r2SCAN + SOC gives AsCaNa [Pnma, No. 62] a valence-band spin-splitting energy of 0.00 meV, a valence-band spin-splitting coefficient α of 0.00 eV Å, a magnitude of the conduction-band spin splitting of 0.00 meV and a CB spin-splitting coefficient α of 0.00 eV Å.